Computed values

rhombohedral Ga3VO7 [No. 160]
functional: DFT-r2SCAN
formation energy: -2.2 eV per atom

ZnSnS2 [P63mc]
functional: r²SCANh
electronic permittivity: 7.40
lowest optical vibration at Γ: 36 cm⁻¹
highest vibration at Γ, with the longitudinal shift: 345 cm⁻¹

trigonal Tm6C2O2N [No. 164]
functional: DFT-r2SCAN
formation energy: -1.9 eV per atom

BiTeF [R-3m], (10-11) surface
functional: DFT-r2SCAN
surface energy: 0.2 J/m²

rhombohedral HgGeF6 [No. 148]
functional: DFT-r2SCAN
magnetic moment: 0.0 μB per atom

zinc-blende AlP [F-43m]
functional: DFT-r2SCAN
density: 2.35 g/cm³
energy above competing phases: -598 meV/atom
lab value: density = 2.42 g/cm³

Sm3VO7 [C2/m]
functional: DFT-r2SCAN
formation energy: -3.5 eV per atom

orthorhombic SrCaV2O6 [No. 31]
functional: DFT-r2SCAN
remark: the magnetic order is undecided
magnetic moment: 0.2 μB per atom

orthorhombic GeMoO4 [No. 65]
functional: DFT-HSE06
calculated band gap: 1.4 eV

trigonal K2Ba3Ta2W2O15 [No. 164]
functional: DFT-r2SCAN
density: 7.41 g/cm³
energy above competing phases: 15 meV/atom
cohesive energy: 6.35 eV/atom

cubic LaCoS [No. 216]
functional: r²SCAN, harmonic
lowest optical phonon at Γ (negative if imaginary) by r2SCAN: -107 cm⁻¹
highest phonon at Γ without the LO shift by r2SCAN: 233 cm⁻¹
lowest phonon among the waves that double the cell (negative if imaginary) by r2SCAN: -117 cm⁻¹
most imaginary phonon (negative, or 0 if there is none) by r2SCAN: -117 cm⁻¹
top of the phonon spectrum by r2SCAN: 254 cm⁻¹

hexagonal GeSe [No. 186], wavelength: 248
functional: HSE06 with independent particles
absorption coefficient at 248 nm on HSE06's bands: 80.20 per μm
electronic permittivity by independent particles on HSE06's bands: 5.84

trigonal LiSc3Zr4Tc16 [No. 156]
functional: DFT-r2SCAN
shear modulus: 34 GPa
Young's modulus: 96 GPa

monoclinic ZnPdO3 [No. 12]
functional: G0W0 from r²SCAN, with spin-orbit coupling where it matters, averaged at 300 K, over all directions
mean electron mass by G0W0: 1.55 mₑ

monoclinic Ag5NiCo3MnO10 [No. 5]
functional: r²SCAN+U
shear modulus: 52 GPa
Young's modulus: 141 GPa

rhombohedral Rb3LiF4 [No. 167]
functional: DFT-r2SCAN
density: 3.63 g/cm³
energy above competing phases: 30 meV/atom
cohesive energy: 3.83 eV/atom